Calculated properties

* rutile germanium oxide in P42/mnm, No. 136, Hg incorporated on the Ge sublattice (Hg_{Ge}), μ_tot(q = -1) = 1 μB, μ_tot(q = -2) = 0 μB: DFT-HSE06 (remark: from an extrapolated curve; such barriers missed their lab check, and real ones can be far lower) classical capture barrier from the configuration-coordinate curves (hole capture at charge -2) 0.67 eV
* amorphous In-Ga-Zn oxide (In:Ga:Zn = 1:1:4), O atom (bonded to 1 In and 2 Zn at 1.92 to 2.05 Å), defect-free, quenched sample 6: DFT-r2SCAN (remark: such values missed their lab check; a learned potential made the glass; the sign means little, as η is near 1) quadrupole coupling C_Q of ¹⁷O -4.74 MHz, field-gradient asymmetry η 0.92
* bare GaN(10-10), ordered monolayer of the phosphonic acid C6H2F5O3P (R-PO(OH)2 → RPO3H* + H*, R = pentafluorophenyl, H* on a surface anion), 4.06 molecules per nm², 2 per cell: rev-vdW-DF2 (remark: this kind of calculation missed its lab check; such changes were mostly too negative; protons moved, so the layer isn't quite the equation's product) change in work function on coating (the step in the vacuum level, with no band bending) 1.69 eV
* the reaction SiCl4* → SiCl3* + Cl* on Si-terminated tetragonal MoSi2(112) precovered with 6.5 Br per nm², 1.24 nm² cell: harmonic transition-state theory on r²SCAN+rVV10//rev-vdW-DF2 (remark: the same calculation in rev-vdW-DF2 missed its lab check on clean surfaces' barriers; the layer has a lower arrangement that the search missed; the surface itself rearranges; the layer rearranges into a higher form than its reference, and a lower one may exist; may be too fast, as any rise to the separated fragments isn't counted) log10 of the reaction probability per collision from the gas (300 °C, if the layer doesn't block it) -18.9
* 4H-silicon carbide, Ag incorporated on the Si sublattice (Ag_{Si}), 4H polytype, charge -2, spin 1/2, on the hexagonal site of Si, about C1 symmetry, nucleus: Si with 4 C at 1.81 to 1.90 Å, 1.81 Å from the atom with the most spin, mean of 2 alike: DFT-HSE06 (remark: the isotropic part lacks core polarization) isotropic ²⁹Si hyperfine coupling a 16.5 MHz, axial ²⁹Si hyperfine coupling b (A∥ = a + 2b) 0.19 MHz
* a-InGaZnO (In:Ga:Zn = 2:1:3), 36 Zn atoms, defect-free, melt-quenched sample 7: HSE06 on r²SCAN geometries (remark: such values missed their lab check; a learned potential made the glass) mean size of the quadrupole coupling C_Q of ⁶⁷Zn (over all) 22.6 MHz, mean size of the quadrupole coupling C_Q of ⁶⁷Zn (over the 30 bonded to 4 O) 22.7 MHz, mean size of the quadrupole coupling C_Q of ⁶⁷Zn (over the 5 bonded to 5 O) 16.5 MHz
* theta-aluminium oxide in C2/m, No. 12, Si incorporated on the Al sublattice (Si_{Al}), at the Al site with 4 O neighbors (average distance 1.77 Å), spin moment 0 μB in the +1 charge state and 1 μB in the 0 charge state: DFT-HSE06 (remark: one charge is never the lowest (negative U); such energies were too low in their lab check) vertical photoionization energy (electron release from charge 0) 2.96 eV, vertical emission energy if radiative (hole capture at charge 0) 3.61 eV
* polar o-phase (Pca21) HfO2 (100) film with 6 layers of metal ions and vacuum on both sides, P ∥ c, 2 × (O → 2 F) per face, 25 Å² cell: PBEsol on r²SCAN+rVV10 geometries (remark: not checked against measurements; the bare film is only metastable) energy change from the bare film (per O replaced by 2 F, taking up HF and giving off H2O, negative if favorable) -2.088 eV
* ruthenium aluminide (RuAl) in Pm-3m, No. 221, Au diffusing by the vacancy mechanism, begun from Au on an Al site and an Al vacancy, lowest pair configuration with Au relocated to an Ru site: DFT-r2SCAN (remark: not checked against measurements; a structure wasn't relaxed in its final electronic state; the lowest pair isn't fully relaxed; a lower, disordered structure isn't counted; an upper bound; activation energies built on it missed their lab check) migration barrier (in all three dimensions) 3.41 eV, top of the highest hop in which the guest moves (above the lowest guest-vacancy pair) 1.12 eV
* adsorbed CH3CH2CH2C on Rh(100): r²SCAN+rVV10//rev-vdW-DF2 (remark: the same calculation in rev-vdW-DF2 missed its lab check) formation energy (against CH4(g) and H2(g)) 1.97 eV
* N on O's site near the interface of amorphous Al2O3 on amorphous InGaZnO4, 6.6 Å into the amorphous InGaZnO4 from interface 2, at a site bonded to 2 Ga + 1 In + 1 Zn: DFT-r2SCAN (remark: one site in one model; one charge is only metastable; the glass itself may hold the carrier; includes a wider rearrangement of the stack; not converged with the cell's size; an unsure charge correction; the same calculation in HSE06 missed its lab check) transition level above valence band of amorphous InGaZnO4 (+4/+3) 1.77 eV
* O interstitial defect in the vicinity of the orthorhombic HfO2(100)/a-SiO2 interface, 0.1 Å into the orthorhombic HfO2 from interface 1, bonded to 4 Hf at charge +1, bonded to 3 Hf at charge -2: DFT-HSE06 (remark: one site in one model; a metastable level; the defect moves or rebonds away from this site; its depth differs with its charge; this method missed its lab check) transition level above valence band of orthorhombic HfO2 (0/-1) 3.44 eV, transition level below conduction band of orthorhombic HfO2 (0/-1) 2.60 eV, transition level above valence band of amorphous SiO2 (0/-1) 4.01 eV, transition level below conduction band of amorphous SiO2 (0/-1) 3.46 eV
* SiH4 adsorbed on Ni/Si-terminated NiSi(111) precovered with 2.6 PF3 per nm², 1.16 nm² cell: rev-vdW-DF2 net Bader charge on the adsorbate 0.03 e, work function change on adsorption -0.15 eV, highest harmonic wavenumber of the adsorbate 2191 cm-1
* molybdenum monocarbide (MoC) in P-6m2, No. 187, interstitial W diffusion: DFT-r2SCAN (remark: not checked against measurements) migration barrier (in all three dimensions) 3.58 eV, solution energy at the highest saddle (against bulk W) 12.64 eV, energy of the true interstitial above the lowest form, where it takes a host atom's site 0.66 eV, migration barrier as a true interstitial, never resting on a host atom's site 2.93 eV
* (101) surface of α-cristobalite SiO2 with 4.9 Q³ silanols/nm², band of the bend of OH bonded to Si (mixed with the Si-O stretch of OH bonded to Si; motion of the slab's own bonds; the lower in wavenumber of 2 such; one mode per cell) at the reacting site before the step O-SiMe3* + Si2Cl6 → O-Si(SiCl3)Cl2* + SiMe3Cl (earlier: SiMe3(NMe2) binds at O-H and loses NMe2 as HNMe2; SiCl3 = trichlorosilyl), in-plane cell area of 1.6 nm²: r²SCAN+rVV10 (remark: not checked against measurements) infrared intensity (per cell, field normal to the surface) 0.7 km/mol
* intermediate of the gas-phase protolysis Ru(dmpd)2 + HI → Ru(dmpd)I + Hdmpd, singlet, whose only reacting bonds are the old Ru-C and the new H-C; Hdmpd: 2,4-dimethyl-1,3-pentadiene, dmpd: 2,4-dimethylpentadienyl: ωB97X-D3(BJ) H-C distance (bond that the reaction forms) 1.19 Å, H-C Mayer bond order (bond that the reaction forms) 0.68